DFT results

| Compound | Symmetry | Theory | Result |
|---|---|---|---|
| ScCu2Zn | Fm-3m | DFT-r2SCAN | reflectance (450 nm) 32 %; reflectance (550 nm) 54 %; reflectance (633 nm) 71 %; reflectance (650 nm) 71 % |
| YCoGe2 | Immm | DFT-r2SCAN | field gradient Vzz (Co) -3.71 ×10²¹ V/m²; field gradient's asymmetry (Co) 0.59; quadrupole coupling size (Co) 37.7 MHz; highest NQR line (Co) 7.77 MHz |
| CaSc3Se4 | P4/mmm | DFT-r2SCAN | daylight through a 10 nm film 88 %; width of hyperbolic range 0.15 eV; mean interband ε2 from 800 to 2500 nm 13 |
| La3Ni6Zn2 | Im-3m | DFT-r2SCAN | states at the Fermi level 0.57 per eV per atom |
| Li3Mn2Cl8 | C2/m | r2SCAN+U | mean Bader charge (Li) 0.91 e; mean Bader charge (Mn) 1.54 e; mean Bader charge (Cl) -0.73 e |
| BaCa4Co2N4 | P4/ncc | DFT-r2SCAN | mean spins with what they induce (Co) 2 μB |
| LaAuZn4 | Cmcm | DFT-r2SCAN | electrons per atom (filled shells, La 5d) 3.0; band centre from the Fermi level (filled shells, La 5d) -2.11 eV; electrons per atom (filled shells, La 4f) 0.2; band centre from the Fermi level (filled shells, La 4f) -1.66 eV; electrons per atom (filled shells, Au 5d) 9.7; band centre from the Fermi level (filled shells, Au 5d) -5.08 eV |
| La3Pd4Sn7 | C2/m | DFT-r2SCAN | volume 24 Å³ per atom |